First-principles data

Compound & Symmetry & Functional & Remark & Density of states within about 0.2 eV of the Fermi energy [states/eV per atom] \\
\hline
rhombohedral GaLiTe2 & R3m & optB86b-vdW & doubtful & 0.049 \\